Simulation summary

CH₂NH₂* dissociation into CH₂* and NH₂* on the Co/Si-terminated CoSi(100) surface by harmonic transition-state theory on rev-vdW-DF2 (remark: this method missed its lab check on barriers) => log10(k_f/s⁻¹) at 200 °C 4.2, log10(k_f/s⁻¹) at 300 °C 5.9, log10(k_f/s⁻¹) at 400 °C 7.2, log10 of the site-normalized backward rate constant in s⁻¹ at unit coverages, 300 °C 2.2
reaction IrCp(CO)2(g) + 4 AlH(CH3)2(g) → IrAl(s) + AlCp(g) + 2 Al(CH3)3(g) + 2 CO(g) + H2(g) + 2 CH4(g) by rev-vdW-DF2 (remark: this method missed its lab check, putting depositions too far uphill) => electronic energy of reaction -3.10 eV, free energy of reaction, ΔG_r, at 200 °C and a partial pressure of 1 bar for each gas -4.31 eV, free energy of reaction, ΔG_r, at 300 °C and a partial pressure of 1 bar for each gas -4.58 eV, free energy of reaction, ΔG_r, at 400 °C and a partial pressure of 1 bar for each gas -4.85 eV
otherwise clean Ge0.875Sn0.125(001)-2×1, strained to the lattice of Ge (−1.9%), reaction H* + H* → H2(g) (recombinative desorption) at the two atoms of one dimer (Ge-H and Ge-H), 2.56 nm² cell by rev-vdW-DF2//r2SCAN+rVV10 (remark: not checked against measurements; one random arrangement of the alloy; other bonds change too; the surface rearranged as it relaxed) => energy of reaction to the separated products 0.77 eV, ΔE_rxn (adsorbed products, before desorption) 0.72 eV, energy of desorption of the gaseous product 0.05 eV
gas-phase dissociative electron attachment e⁻ + Hf(OMe)4(CO) → Hf(OMe)3(CO) + OCH3⁻ by r2SCAN-D4//ωB97X-D3(BJ) (remark: not checked against measurements) => 0 K thermochemical threshold energy 2.64 eV
Hf₀.₅Zr₀.₅O₂/SiO₂ bilayer on Si(001), interface 2, the first interface of SiO2 with Hf0.5Zr0.5O2 by r2SCAN (remark: one small model of the interface; the same calculation in HSE06 missed its lab check) => valence band offset, E_V(a-SiO₂) − E_V(a-Hf₀.₅Zr₀.₅O₂) -0.25 eV, conduction band step going from amorphous SiO₂ up to amorphous Hf₀.₅Zr₀.₅O₂ -1.89 eV
amorphous SiO₂ surface with an OH density of 4.1 nm⁻², reaction [C4H10O2Si]H* + Hf(NMe2)4 → [C4H10O2Si]Hf(NMe2)3* + HNMe2 (Hf(NMe2)4 = tetrakis(dimethylamido)hafnium) at a full inhibitor layer of butyltrihydroxysilane (bound by Si(nBu)(OH)3 + H* → SiC4H11O2* + H2O; 2.8 per nm²), less one molecule per cell,, 1.45 nm² surface unit cell by HSE06-D3(BJ)//r2SCAN+rVV10 (remark: not checked against measurements; one patch of a glass that a learned potential made; the slab has a lower form) => reaction energy from the separated reactants to the adsorbed products -2.46 eV, reaction energy between isolated reactants and isolated products -1.48 eV
otherwise H-terminated Si(110), band of the antisymmetric deformation of GeH3 bonded to Ge (2 modes per cell) at the reacting site before the step GeH3* → GeH* + H2(g) (at two bonded surface atoms (Ge-GeH3 and Ge-H)), 1.3 nm² supercell by rev-vdW-DF2 (remark: not checked against measurements) => per-cell infrared absorption intensity for light polarized normal to the surface 1.8 km/mol
reaction SiOC(CH3)(CHC(CH3)(O))* → acac* + Si* on Ru/Si-terminated CsCl-type RuSi(110), acac: acetylacetonate by rev-vdW-DF2 (remark: not checked against measurements) => reaction energy E_rxn, non-interacting separate adsorbates 0.42 eV
sinoite (Si₂N₂O), V_N-O_N pair, charge -1, spin 1/2, about C1 symmetry, nucleus: N with 3 Si at 1.71 to 1.80 Å, 3.77 Å from the atom with the most spin by HSE06 => isotropic hyperfine parameter A_iso of ¹⁴N 32.0 MHz, ¹⁴N dipolar HFCC A_dip (A∥ = A_iso + 2A_dip) 1.94 MHz, ¹⁴N nuclear quadrupole coupling constant -2.30 MHz, quadrupolar asymmetry parameter η_Q 0.08, N↑ − N↓ in the atom's Voronoi cell 0.055 electrons, l = 0 projected spin population in the atom's PAW sphere 0.010 electrons
reaction MoCp(CO)2(NO)* → Mo(CO)2(NO)* + (Cp)* on Mo(110) precovered with 1.1 (Cp) per nm², 1.75 nm² surface supercell by harmonic transition-state theory on rev-vdW-DF2 (remark: this method missed its lab check on clean surfaces' barriers; it may split as it lands; DFT didn't follow the whole path; may be too fast, as any rise to the separated fragments isn't counted) => log10(k_f/s⁻¹) at 200 °C -13.8, log10(k_f/s⁻¹) at 300 °C -8.9, log10(k_f/s⁻¹) at 400 °C -5.5
clean copper (111) surface, reaction HfCl4 → HfCl3* + Cl* at a full inhibitor layer of acetic acid (bound by AcOH → C2H3O2* + ½ H2; 6.7 per nm²), 1.48 nm² surface unit cell by rev-vdW-DF2//r2SCAN+rVV10 (remark: not checked against measurements; from a constrained structure, not a true saddle; the inhibitors move aside, over an unknown barrier; the top may be a constrained point on the way into the layer) => energy of the transition state with respect to the separated reactants -0.39 eV, shift of the transition-state energy by the inhibitor, inhibited less uninhibited surface, each at its best site 0.25 eV
yttrium-doped HfO₂ in the polar Pca2_1 phase, Y on 12.5% of cation sites with compensating V_O on 3.12% of O sites, (001) film, 0% biaxial strain, Hf₂₈Y₄O₆₂ SQS cell, single domain, axis 1 = long axis, axis 3 ∥ P (fluorite reference) by r2SCAN+rVV10 => clamped-ion piezoelectric stress constant e33 0.50 C/m2, e33^int -1.29 C/m2, elastic constant C33 without internal-strain relaxation 433 GPa
H interstitial near Si₃N₄ on both polar faces of Al₀.₂₅Ga₀.₇₅N, 1.4 Å into the amorphous Si3N4 from interface 1, the metal face, (0001), of Al0.25Ga0.75N against Si3N4, bonded to 1 N at charge +1, bonded to 1 Si at charge -1 by r2SCAN (remark: one site in one model; a metastable level in HSE06; the defect moves or rebonds away from this site; the H stays a proton, with its electrons on the stack's own atoms; the same calculation in HSE06 missed its lab check) => Fermi level position above the Al₀.₂₅Ga₀.₇₅N VBM where the stable charge state changes between 0 and -1 1.53 eV
the gas-phase dissociative electron attachment e⁻ + CoCl2(NCMe) → CoCl(NCMe) + Cl⁻, NCMe: acetonitrile by B2GP-PLYP-D3(BJ)//ωB97X-D3(BJ) (remark: not checked against measurements) => 0 K thermochemical threshold energy -0.33 eV
gas-phase reaction e + SnCl₂I → SnClI + Cl⁺ + 2e by B2GP-PLYP-D3(BJ)//ωB97X-D3(BJ) (remark: not checked against measurements) => 0 K thermochemical threshold energy 14.79 eV
reaction N2* → 2 N* on Si-terminated tetragonal MoSi2(112) precovered with 16.9 Si per nm², 1.24 nm² surface supercell by harmonic transition-state theory on RPBE//rev-vdW-DF2 (remark: the surface itself rearranges; the layer rearranges into a lower form than its reference; the layer has a lower arrangement that the search missed; counts from the reactant's rearranged layer) => log10(k_f/s⁻¹) at 200 °C -1.5, log10(k_f/s⁻¹) at 300 °C 0.3, log10(k_f/s⁻¹) at 400 °C 1.5, log10 of the site-normalized backward rate constant in s⁻¹ at unit coverages, 300 °C -2.3